At the scalar-relativistic CCSD(T) level, an isolated C⁰–Mo⁰ atom pair (lowest potential curve found, separated-atom asymptote set to zero) (remark: not checked against measurements) shows an interaction energy (0.125 Å apart) of 11574.1 eV, an interaction energy (0.15 Å apart) of 8361.7 eV, an interaction energy (0.2 Å apart) of 4908.8 eV, an interaction energy (0.25 Å apart) of 3168.3 eV, an interaction energy (0.3 Å apart) of 2098.8 eV and an interaction energy (0.35 Å apart) of 1429.7 eV.
According to scalar-relativistic CCSD(T), an isolated pair of neutral La and Hf atoms (lowest electronic state found, relative to the separate atoms) (remark: not checked against measurements) has an interaction energy (0.4 Å apart) of 8581.6 eV, an interaction energy (0.7 Å apart) of 1312.8 eV, an interaction energy (0.8 Å apart) of 777.8 eV, an interaction energy (0.9 Å apart) of 480.0 eV and an interaction energy (1 Å apart) of 304.4 eV.
According to PBEsol ΔSCF on HSE06 geometries, an O atom (bonded to 1 Al at 1.87 Å and 2 Ga at 1.96 to 2.01 Å; 0.1 Å from the defect's centre; 1.5 Å into the Al0.25Ga0.75N from the interface at the Ga face (0001) of Al0.25Ga0.75N) at an N vacancy (charge +1; 1.5 Å into the Al0.25Ga0.75N from the interface at the Ga face (0001) of Al0.25Ga0.75N) in a stack of Al2O3 layer on the (0001) surface of Al0.25Ga0.75N (remark: atoms' shifts narrowly missed their lab check; one small model of the interface; the glass has partly ordered; includes a wider rearrangement of the stack; atoms move off their sites) has a core-level O 1s binding-energy shift (relative to the same atom without the defect) of 0.40 eV, an initial-state part of the O 1s shift (relative to the same atom without the defect) of 1.10 eV and a final-state (screening) part of the O 1s shift (relative to the same atom without the defect) of -0.70 eV.
According to ωB97X-D3(BJ), gaseous Co(PF3)2⁺ (triplet, cation of: bis(trifluorophosphine)cobalt) has a zero-point energy of 0.589 eV.
According to LAK on r2SCAN geometries, an In atom (bonded to 5 O; 2.61 Å from the defect) at interstitial H (charge +1; as a hydroxyl; nearest metals In at 2.6 Å, In at 2.6 Å, In at 2.8 Å, In at 2.8 Å and In at 3.5 Å) in In2O3 (amorphous) (remark: such values missed their lab check, which had only other elements; a learned potential made the glass; the sign means little, as η is near 1) has a quadrupole coupling C_Q of ¹¹⁵In of -261 MHz.
At the rev-vdW-DF2 level, an adsorbed palladium cluster of 3 atoms on single-layer WSe2 (lowest-energy isomer identified, without surface reaction) (remark: the same calculation in r2SCAN+rVV10 missed its lab check) shows a binding energy per atom against isolated adatoms (positive if bound) of 0.23 eV, an energy to detach one atom as an isolated adatom of 0.55 eV, an energy per atom relative to the bulk metal of 1.83 eV and a binding energy per atom against free atoms (positive if bound) of 2.19 eV.
At the DFT-r2SCAN level, P at the Al position in α-aluminum(III) oxide [R-3c, rhombohedral] (minimum-energy configuration at every charge state) (remark: the supercell may bias an open shell's anisotropy; not checked against measurements) shows a lowest principal value of the elastic dipole (positive if it expands the crystal) (charge -1, Fermi level at the valence band top) of 8.7 eV, a middle principal value of the elastic dipole (positive if it expands the crystal) (charge -1, Fermi level at the valence band top) of 21.4 eV and a highest principal value of the elastic dipole (positive if it expands the crystal) (charge -1, Fermi level at the valence band top) of 21.4 eV.
At the ωB97M-V//ωB97X-D3(BJ) level, the H⁻ + WO2H dissociation channel of isolated WO2H2⁻ (remark: not checked against measurements) shows a dissociation energy at 0 K of 4.77 eV.